Q: What does HSE06 on r2SCAN geometries give for an O atom (of a hydroxyl; neighbours Ga at 1.96 Å (which has 5 O), Zn at 1.98 Å (4 O); H at 0.968 Å; 0.97 Å from the defect) at interstitial H (charge -1; as a hydroxyl; nearest metals Ga at 2.4 Å, Zn at 2.5 Å, Ga at 3.1 Å, Ga at 3.6 Å and Zn at 3.6 Å) in low-density a-InGaZnO4 (ρ = 5.24 g/cm³) (remark: such values missed their lab check; a learned potential made the glass; it may ionize in a larger cell; metals trap two of the electrons, and in HSE06 such forms are almost never as stable as charge +1; includes a lasting rearrangement of the glass; the sign means little, as η is near 1)?
A: The quadrupole coupling C_Q of ¹⁷O is -6.45 MHz and the field-gradient asymmetry η is 0.99.